Simulation summary

glassy InGaZnO<sub>4</sub>, O atom (bonded to 3 In and 1 Zn at 2.08 to 2.16 Å), defect-free, quenched sample 3
functional: LAK on r2SCAN geometries
remark: such values missed their lab check; a learned potential made the glass
¹⁷O quadrupole coupling constant (C_Q): 1.04 MHz